Calculated properties

With harmonic transition-state theory on RPBE//rev-vdW-DF2, we obtain for the reaction MoI3* → MoI2* + I* on Mo(321) a lg(k$_{rev}$/s⁻¹) at 300 °C, site-normalised, unit coverages of 9.7.